Simulation summary

CsCl-type AlRu
functional: LDA
density of states within about 0.2 eV of the Fermi energy: 0.752 states/eV per atom
Fermi-surface average of v_F: 5.823 10⁵ m/s